Computed values

1. dissociative electron attachment to gas-phase C<sub>4</sub>H<sub>2</sub> producing CHCC⁻ and CH, parent molecule: butadiyne: B2GP-PLYP-D3(BJ)//ωB97X-D3(BJ) (remark: not checked against measurements; a ground state's spin is unsure) 0 K thermochemical threshold energy 7.05 eV
2. gas-phase dissociative electron attachment e⁻ + TeMe(NCO) → TeMe⁻ + NCO: B2GP-PLYP-D3(BJ)//ωB97X-D3(BJ) (remark: not checked against measurements) 0 K thermochemical threshold energy 1.06 eV
3. electron-induced dipolar dissociation of gaseous CoH<sub>2</sub>Cl into H⁻ and rearranged CoHCl⁺: ωB97M-V//ωB97X-D3(BJ) (remark: not checked against measurements; unsure, as CCSD(T) disagrees; a ground state's spin is unsure; a species has a lower, rearranged form) 0 K thermochemical threshold energy 8.41 eV
4. appearance of I⁺ from gaseous SI<sub>2</sub> under electron impact (co-products: SI + 2 e⁻): CCSD(T)//ωB97X-D3(BJ) (remark: not checked against measurements) 0 K thermochemical threshold energy 11.78 eV
5. the gas-phase dissociative electron attachment e⁻ + SnMe2(NMe2) → SnMe2 + NMe2⁻: ωB97M-V//ωB97X-D3(BJ) (remark: not checked against measurements) 0 K thermochemical threshold energy 1.07 eV
6. gas-phase dissociative ionization e⁻ + SnCl4(SMe2) → SnCl3(SMe2) + Cl⁺ + 2 e⁻: B2GP-PLYP-D3(BJ)//ωB97X-D3(BJ) (remark: not checked against measurements) 0 K thermochemical threshold energy 16.23 eV
7. gas-phase dissociative ionization e⁻ + MoO2Cl(OtBu) → MoO2Cl + OtBu⁺ (rearranged) + 2 e⁻: B2GP-PLYP-D3(BJ)//ωB97X-D3(BJ) (remark: not checked against measurements) 0 K thermochemical threshold energy 10.43 eV
8. the gas-phase dissociative electron attachment e⁻ + ClF5 → ClF4⁻ + F: CCSD(T)//ωB97X-D3(BJ) (remark: not checked against measurements) 0 K thermochemical threshold energy -3.70 eV
9. gas-phase dissociative ionization e⁻ + GeH2(PMe3) → GeH(PMe3) + H⁺ + 2 e⁻: CCSD(T)//ωB97X-D3(BJ) (remark: not checked against measurements) 0 K thermochemical threshold energy 16.57 eV
10. gas-phase dissociative electron attachment e⁻ + Ru(CO)4(NMe3) → Ru(CO)3(NMe3)⁻ + CO: B2GP-PLYP-D3(BJ)//ωB97X-D3(BJ) (remark: not checked against measurements) 0 K thermochemical threshold energy 0.38 eV
11. the gas-phase dissociative electron attachment e⁻ + WO2(OMe) → WO(OMe)⁻ + O: CCSD(T)//ωB97X-D3(BJ) (remark: not checked against measurements; a ground state's spin is unsure) 0 K thermochemical threshold energy 5.79 eV
12. gas-phase ion-pair formation e⁻ + SnH3(NEt2) → SnH2(NEt2)⁺ + H⁻ + e⁻: PBE0-D3(BJ)//ωB97X-D3(BJ) (remark: not checked against measurements) 0 K thermochemical threshold energy 8.76 eV
13. gas-phase electron-impact dissociative ionization e + C<sub>2</sub>F<sub>4</sub> → C<sub>2</sub>F<sub>3</sub>⁺ + F + 2e, parent molecule: tetrafluoroethylene: r²SCAN-D4//ωB97X-D3(BJ) (remark: a ground state's spin is unsure) 0 K thermochemical threshold energy 15.01 eV
14. gas-phase dissociative electron attachment e⁻ + WCp2H2 → WCp2H + H⁻: ωB97M-V//ωB97X-D3(BJ) (remark: not checked against measurements) 0 K thermochemical threshold energy 2.31 eV
15. the gas-phase dissociative ionization e⁻ + MoCl(CO)2 → MoCl(CO)⁺ + CO + 2 e⁻: r²SCAN-D4//ωB97X-D3(BJ) (remark: not checked against measurements; a ground state's spin is unsure) 0 K thermochemical threshold energy 9.69 eV
16. gas-phase ion-pair formation e⁻ + BuPO3H2 → CH3CH2CH2CH2PO2OH⁺ (rearranged) + H⁻ + e⁻, parent molecule: butylphosphonic acid: CCSD(T)//ωB97X-D3(BJ) (remark: not checked against measurements) 0 K thermochemical threshold energy 11.54 eV
17. gas-phase dissociative ionization e⁻ + GaF3(SMe2) → GaF2(SMe2)⁺ + F + 2 e⁻: ωB97M-V//ωB97X-D3(BJ) (remark: not checked against measurements) 0 K thermochemical threshold energy 12.35 eV
18. appearance of Cl⁺ from gaseous CoHCl<sub>2</sub> under electron impact (co-products: CoHCl + 2 e⁻): CCSD(T)//ωB97X-D3(BJ) (remark: not checked against measurements; spin-contaminated) 0 K thermochemical threshold energy 15.71 eV
19. the gas-phase dissociative ionization e⁻ + nPrNH2 → CH3CH2CHNH2 + H⁺ + 2 e⁻, parent molecule: propylamine: r²SCAN-D4//ωB97X-D3(BJ) 0 K thermochemical threshold energy 17.25 eV
20. gas-phase DEA reaction WOCl<sub>4</sub>(C<sub>2</sub>H<sub>4</sub>) + e⁻ → WOCl<sub>3</sub>(C<sub>2</sub>H<sub>4</sub>)⁻ + Cl: B2GP-PLYP-D3(BJ)//ωB97X-D3(BJ) (remark: not checked against measurements) 0 K thermochemical threshold energy -0.53 eV
21. gas-phase dissociative electron attachment e⁻ + Ti(OEt)3 → Ti(OEt)2 + OEt⁻: PBE0-D3(BJ)//ωB97X-D3(BJ) (remark: not checked against measurements) 0 K thermochemical threshold energy 2.98 eV
22. dissociative electron attachment to gas-phase SiF<sub>2</sub>BrI yielding Br⁻ and SiF<sub>2</sub>I: ωB97M-V//ωB97X-D3(BJ) (remark: not checked against measurements) 0 K thermochemical threshold energy 0.77 eV
23. gas-phase electron-impact dissociative ionization e + ReOF → ReF⁺ + O + 2e: PBE0-D3(BJ)//ωB97X-D3(BJ) (remark: not checked against measurements) 0 K thermochemical threshold energy 14.68 eV
24. gas-phase dissociative ionization e⁻ + SiCl4(NHMe2) → SiCl3(NHMe2) + Cl⁺ + 2 e⁻: B2GP-PLYP-D3(BJ)//ωB97X-D3(BJ) (remark: not checked against measurements) 0 K thermochemical threshold energy 17.04 eV